Computed values

| Crystal | Case | Method | Wiberg bond index of the Ge–Ge bond to the leaving group | IAO charge on the central Ge atom [e] | IAO atomic charge on the departing Ge atom [e] | Bond order (Wiberg) of the nascent Ge–O bond |
|---|---|---|---|---|---|---|
| first transition state in the aqueous cleavage of the Ge-Ge bond of GeH(GeH3)(OH)-GeH3 (a cluster model of germanium) by water (helped by H3PO4) | 3 further explicit waters, etchant at 1 mol/L, direct path with no adduct; at this point: Ge-O forms, Ge-Ge breaks and H transfer | ωB97M-V/SMD//B3LYP-D4 | 0.13 | 0.97 | -0.39 | 0.70 |